[r²SCAN] LuCuAl (P-62m, No. 189): shear modulus = 54 GPa, Young's modulus = 136 GPa
[r²SCAN] NaHS (P21/m): shear modulus = 11.1 GPa, Young's modulus = 29 GPa
[GGA-PBE] MgNb2B5 (Cmcm, No. 63): shear modulus = 197 GPa, Young's modulus = 461 GPa
[r²SCAN] Co5Ni4Be11 (P4/mmm, No. 123): shear modulus = 137 GPa, Young's modulus = 334 GPa
[r²SCAN] V3Mo2GaC4 (P-6m2, No. 187), treated as non-magnetic: shear modulus = 172 GPa, Young's modulus = 423 GPa
[r2SCAN+rVV10] Na2CuBe3P3 (Cmcm, No. 63): shear modulus = 36.7 GPa, Young's modulus = 89.5 GPa
[r²SCAN] WMo2Si6 (Fmmm, No. 69), treated as non-magnetic: shear modulus = 200 GPa, Young's modulus = 462 GPa
[r²SCAN] Fe2TaGa (Fm-3m), no spin: shear modulus = 149 GPa, Young's modulus = 370 GPa